Simulation summary

Q: What does HSE06-D3(BJ)//r2SCAN+rVV10 with a ωB97M-V cluster correction give for the reaction Sn-O-H* + InMe3 → Sn-O-InMe2* + CH4 (next cycle's ligand exchange; following O-H* + SnCl4 → O-SnCl3* + HCl and then O-SnCl3* + H2O → O-SnCl2(OH)* + HCl and then O-SnCl2(OH)* + H2O → O-SnCl(OH)2* + HCl and then O-SnCl(OH)2* + H2O → O-Sn(OH)3* + HCl; the grafted Sn is bonded to one O and one OH of the surface) on hydroxylated α-cristobalite SiO2(101) (single silanols, 4.9 OH/nm²) (1.63 nm² cell) (remark: r2SCAN+rVV10 missed its lab check on barriers; other bonds change too; the starting surface has a lower form)?
A: The activation barrier (from the adsorbed state) is 0.87 eV, the transition-state energy (relative to the separated reactants) is -0.18 eV, the reverse barrier (from the adsorbed products) is 1.71 eV and the overall barrier (largest rise from any state to a later one, desorption included) is 0.87 eV.